Simulation summary

| formula | case | theory | remark | ΔG_PC relative to isolated reactants (T = 25 °C) [kJ/mol] |
|---|---|---|---|---|
| aqueous TaO(OH)2-OTaO(OH)2 + H3PO4 reaction (Ta–O cleavage, Ta2O5 cluster model) | 6 extra explicit H2O, [etchant] = 1 M, incoming ligand coordinates to the metal first | LC-ωPBE-D3(BJ)/SMD//B3LYP-D4 | this method missed its lab check; includes the metal's uptake of water; the metal may hold too few waters; forms with a further bridge, which can be much lower, were left out | -108.0 |
| cleavage of the Si–Si bond in the Si cluster model SiF3-SiH2SiH3 by aqueous OH⁻ | associative attack at 1 molar etchant, with 3 more water molecules included explicitly | DLPNO-CCSD(T)/CBS//B3LYP-D4 plus ωB97M-V/SMD solvation | this method missed its lab check | -173.2 |
| the aqueous cleavage of the Si-N bond of Si(NH2)3-NH2 (a cluster model of silicon nitride) by F⁻ | 2 further explicit waters, etchant at 1 mol/L, associative path | r²SCAN-D4/SMD//B3LYP-D4 | this method missed its lab check | -8.4 |
| H3O⁺-assisted hydrolysis of Ge(OH)–OGeOH (a cluster mimicking GeO) at the Ge–O bond in water | associative attack at 1 molar etchant, with 3 more water molecules included explicitly | LC-ωPBE-D3(BJ)/SMD//B3LYP-D4 | this method missed its lab check | -3.7 |
| cleavage of the Si–Si bond in the Si cluster model Si(SiH3)(OH)2-SiH3 by aqueous OH⁻ | etchant at 1 mol/L, no additional explicit waters, associative path | DLPNO-CCSD(T)/CBS//B3LYP-D4 plus ωB97M-V/SMD solvation | this method missed its lab check; with so few waters the separated reactants lie too high, so the etchant seems too reactive | -154.0 |
| F⁻-mediated splitting of Hf(OH)3-OHf(OH)3 (HfO2 model cluster) at its Hf–O bond under aqueous conditions | 2 extra explicit H2O, [etchant] = 1 M, incoming ligand coordinates to the metal first | ωB97M-V/SMD//B3LYP-D4 | this method missed its lab check; includes the metal's uptake of water; the metal may hold too few waters; forms with a further bridge, which can be much lower, were left out | -65.4 |
| the aqueous oxidation of the Ge-Si bond of Ge(SiH3)3-SiH3 (a cluster model of SiGe) by H2O2 with NH3 | 3 further explicit waters, etchant at 1 mol/L, its parts already together, multistep oxidation | PBE0-D3(BJ)/SMD//B3LYP-D4 | this method missed its lab check | -356.6 |
| aqueous cleavage of the Zn-O bond of Zn(OH)(H2O)2-OSn(OH)3 (a cluster model of an oxide of In, Ga, Zn or Sn, such as IGZO or ITO) by HF with H3O⁺ | 3 more waters included explicitly, 1 mol dm⁻³ etchant with its components already associated, metal first takes up the new ligand | PBE0-D3(BJ)/SMD//B3LYP-D4 | this method missed its lab check; includes the metal's uptake of water; the metal may hold too few waters; forms with a further bridge, which can be much lower, were left out | -122.9 |
| SiF3-N(SiH3)2 + H3PO4 reaction in water (Si–N bond breaking, silicon nitride cluster model) | microsolvated with 1 extra H2O, 1 mol·L⁻¹ etchant, associative (via adduct) | r²SCAN-D4/SMD//B3LYP-D4 | this method missed its lab check | -22.0 |
| the aqueous cleavage of the Ta-O bond of TaO(OH)2-OTaO(OH)2 (a cluster model of Ta2O5) by HF2⁻ | 1 further explicit water, etchant at 1 mol/L, a path on which the metal first binds the new group | PBE0-D3(BJ)/SMD//B3LYP-D4 | this method missed its lab check; includes the metal's uptake of water; the metal may hold too few waters; with so few waters the separated reactants lie too high, so the etchant seems too reactive; forms with a further bridge, which can be much lower, were left out | -64.8 |
| the aqueous cleavage of the Ge-Ge bond of Ge(OH)2F-GeH3 (a cluster model of germanium) by water | 3 further explicit waters, in pure water, associative path | r²SCAN-D4/SMD//B3LYP-D4 | this method missed its lab check; a structure keeps a stray imaginary mode | 22.6 |
| In–O scission reaction between HF and a water-solvated indium silicate cluster (In(OH)2(H2O)-OSi(OH)3) | 3 extra explicit H2O, [etchant] = 1 M, incoming ligand coordinates to the metal first | LC-ωPBE-D3(BJ)/SMD//B3LYP-D4 | this method missed its lab check; includes the metal's uptake of water; the metal may hold too few waters; forms with a further bridge, which can be much lower, were left out | -40.0 |
| breaking of the Si-N bond of Si(OSiH3)(NH2)2-NHSiH3 by a pair of HF in water (silicon oxynitride cluster model) | associative mechanism, 3 additional explicit waters, preformed etchant complex at 1 mol/L | LC-ωPBE-D3(BJ)/SMD//B3LYP-D4 | this method missed its lab check | -133.9 |
| Y–O bond cleavage in Y(OH)2(H2O)-OY(OH)2(H2O) (a cluster model of Y2O3) by HF2⁻ in aqueous solution | 3 extra explicit H2O, [etchant] = 1 M, incoming ligand coordinates to the metal first | ωB97M-V/SMD//B3LYP-D4 | this method missed its lab check; includes the metal's uptake of water; the metal may hold too few waters; forms with a further bridge, which can be much lower, were left out | -112.2 |
| the aqueous oxidation of the Ge-Si bond of Ge(SiH3)2(OH)-SiH3 (a cluster model of SiGe) by H2O2 with HF | 3 further explicit waters, etchant at 1 mol/L, its parts already together, multistep oxidation | r²SCAN-D4/SMD//B3LYP-D4 | this method missed its lab check | -426.1 |
| the aqueous cleavage of the In-O bond of In(OH)2(H2O)-OZn(OH)(H2O)2 (a cluster model of an oxide of In, Ga, Zn or Sn, such as IGZO or ITO) by oxalic acid | 3 further explicit waters, etchant at 1 mol/L, a path on which the metal first binds the new group | LC-ωPBE-D3(BJ)/SMD//B3LYP-D4 | this method missed its lab check; a structure keeps a stray imaginary mode; includes the metal's uptake of water; the metal may hold too few waters; forms with a further bridge, which can be much lower, were left out | -91.0 |